Simulation summary

gaseous NbO(NH2)2, name: diamidooxoniobium by PBE0-D3(BJ)//ωB97X-D3(BJ) (remark: not checked against measurements) → vertical IP 7.31 eV, adiabatic ionisation energy 6.99 eV, VEA 0.41 eV, electron affinity E(optimized neutral) − E(optimized anion) 0.49 eV, anion VDE 0.51 eV
free-standing (-111) slab of monoclinic (P21/c) HfO2 with 3 cation layers, adsorbate density 4 H2O/44 Å² on each face by r2SCAN+rVV10 (remark: not checked against measurements; some molecules are loosely bound and turn easily; sensitive to the arrangement of H) → cation layer 1 effective coordination number (layers numbered from the higher-vacuum-level side) 6.7, cation layer 2 effective coordination number (layers numbered from the higher-vacuum-level side) 6.8, cation layer 3 effective coordination number (layers numbered from the higher-vacuum-level side) 6.7
non-crystalline In–Ga–Zn oxide with [In]:[Ga]:[Zn] = 1:1:2, O atom (neighbours Zn at 1.88 Å (which has 4 O), In at 2.13 Å (5 O), In at 2.26 Å (6 O), In at 2.48 Å (6 O)), melt-quench model no. 2, without defects, 1 eV smearing, energy calibration from the experimental ZnO peak position by r2SCAN with a full core hole (remark: not checked against measurements; a learned potential made the glass) → O K-edge absorption cross section at the 1st of 4 peaks 0.86 Mb, σ_peak (O K-edge, 2nd of 4 peaks) 0.63 Mb, photoabsorption cross-section σ at the 3rd of 4 O K-edge peaks 0.47 Mb, O K-edge absorption cross section at the 4th of 4 peaks 0.41 Mb
clean Si(111)-2×2 with adatoms, band of the antisymmetric Si-H stretch of SiH2 bonded to C and Si (one mode per cell) at the reacting site after the step SiH3CH3(g) → SiH2CH3* + H* (at an adatom and the nearest rest atom (bare Si and bare Si)), cell area 1.5 nm² by rev-vdW-DF2 (remark: the product may have lower forms) → harmonic vibrational frequency 2109 cm⁻¹
aqueous-phase H⁺ dissociation step from C7H4NO4⁻ to C7H3NO4²⁻, ligand, in any protonation state: dipicolinate by ωB97M-V/C-PCM//B3LYP-D4 with no outer waters and a literature proton hydration energy (remark: the same calculation in ωB97M-V/SMD missed its lab check) → acid dissociation constant (pKa) at 25 °C 11.2
amorphous ternary oxide containing indium and gallium in a mole ratio of 1 to 1, O atom (bonded to 3 Ga; 3.48 Å from the defect) at an O vacancy holding two H (charge +2; as one H on metal and a hydroxyl; the missing O was bonded to 1 In and 2 Ga; nearest metals In at 2.0 Å, Ga at 2.2 Å, Ga at 2.2 Å, Ga at 3.2 Å and In at 3.3 Å) by DFT (r2SCAN) (remark: not checked against measurements; a learned potential made the glass; the structure isn't a minimum in HSE06; without the cell's charged background, about 0.2 eV higher per unit of positive charge; with the core hole its sign may differ) → initial-state O 1s core-level shift (CLS) from the mean O binding energy in the defect-free film 0.61 eV, initial-state O 1s core-level shift (CLS) from the same atom's binding energy in the pristine structure 0.66 eV
amorphous InGaZnO4 of low density (5.53 g/cm³), O atom (of those within 4 Å) whose 1s level changes most at an O vacancy holding one H (charge -1; with two electrons trapped on metals) by r2SCAN ΔSCF (remark: not checked against measurements; a learned potential made the glass; some sites may ionize in a larger cell; some sites aren't minima in HSE06; some sites include a lasting rearrangement of the glass; most sites are probably less stable than at charge +1) → O 1s XPS BE shift variability between sites (1 SD, n = 24) 0.57 eV
HfZrO4 (P21), interstitial Si, an ordered alloy, in the growth that favours it most, with chemical potentials relative to the elements of -0.02 eV for Si by r2SCAN with HSE06 band edges (remark: a lower state may be missing; the guest may have taken a host atom's site; not checked against measurements) → energy of formation for net charge -4 with the electron chemical potential at the VBM 25.62 eV
dissociation of adsorbed CH3NHC into adsorbed CH3NC and H on Rh(111) by rev-vdW-DF2 (remark: this method missed its lab check) → activation energy from the adsorbed reactant 1.29 eV
SiOCH model surface of methylated a-SiO2 (2.8 Si-CH3/nm², 1.4 OH/nm²), inhibitor layer of isopropanol (bound by iPrOH + OH* → C3H7O* + H2O), 1.45 nm² supercell by rev-vdW-DF2//r2SCAN+rVV10 (remark: r2SCAN+rVV10 missed its lab check on layers' densities and losses; another form might fill its gaps; one patch of a glass that a learned potential made; the slab may have a lower form; this layer may not form) → saturation packing density, limited by available sites or by a loss of over 0.5 eV in energy gain relative to the first molecule 0.7 molecules per nm²
amorphous Si3N4 with 4.3 NH2 and 4.3 NH per nm², reaction imidazole → N2C3H3* + H* (by N-H scission, opening one of the surface's Si-N bonds), 1.16 nm² cell, gas at 10 Pa by transition-state theory on ωB97M-V//r2SCAN+rVV10 (remark: r2SCAN+rVV10 missed its lab check on sticking probabilities; its edge-sharing tetrahedra may be unusually reactive; one patch of a glass that a learned potential made; the slab has a lower form) → Arrhenius activation energy for reaction from the adsorbed state (250 °C) 1.06 eV, log10 of the forward rate constant from the adsorbed state (s⁻¹) at 250 °C 2.3, log10 of the back-reaction rate constant in s⁻¹ at 250 °C 3.8, base-10 logarithm of the per-site forward rate in s⁻¹ at 250 °C, assuming no reverse reaction -2.3
MoOBr3(ads) on Mo(321) by r2SCAN+rVV10//rev-vdW-DF2 (remark: the same calculation in rev-vdW-DF2 missed its lab check; some starts fell apart, so it may be short-lived) → adsorbate binding energy (negative = attractive) -7.38 eV, E_form using solid Mo and HBr, H2O and H2 gases as references -8.15 eV
Fe–Sn pair (neutral atoms, isolated), collision treated classically, repulsive wall only, lowest state found, as a function of relative translational energy by scalar-relativistic r2SCAN (remark: not checked against measurements) → momentum-transfer cross section at 100 eV 4.42 Å², momentum-transfer cross section at 300 eV 2.75 Å², momentum-transfer cross section at 1000 eV 1.46 Å², momentum-transfer cross section at 3000 eV 0.779 Å²
silicon monovacancy on the mixed hafnium–silicon termination of FeB-type HfSi(110), ideal bulk-truncated surface by r2SCAN + transition-state theory with r2SCAN vibrations (remark: this method missed its lab check on pure metals' adatoms; a lower path may exist; uses lower magnetic states in which it wasn't relaxed; another, rearranged cut of this plane is lower; this ideal face wouldn't be stable in equilibrium) → base-10 logarithm of the defect diffusion coefficient (cm²/s) across [001] at 300 °C -23.9, decimal logarithm of the thickness-weighted surface mass diffusivity δD in cm³/s at 100 °C, across [001], in the stoichiometric crystal -74.5, decimal logarithm of the thickness-weighted surface mass diffusivity δD in cm³/s at 300 °C, across [001], in the stoichiometric crystal -51.1, decimal logarithm of the thickness-weighted surface mass diffusivity δD in cm³/s at 400 °C, across [001], in the stoichiometric crystal -44.7
Si impurity at the Σ7 (21-30)[0001] symmetric tilt grain boundary in hexagonal close-packed Ru, Ru substitutional site, 2.0 Å off the boundary plane, 1 solute/0.61 nm² by DFT (r2SCAN) (remark: this method missed its lab check) → impurity segregation energy with respect to the substitutional position in bulk Ru (negative = attractive) -0.50 eV
gaseous PdOF⁺, triplet, cation of: fluorooxopalladium by ωB97X-D3(BJ) → Hirshfeld charge on Pd 1.22 e, Hirshfeld charge on O 0.04 e, Hirshfeld charge on F -0.26 e, Pd Hirshfeld spin population 0.49, O Hirshfeld spin population 1.50, F Hirshfeld spin population 0.01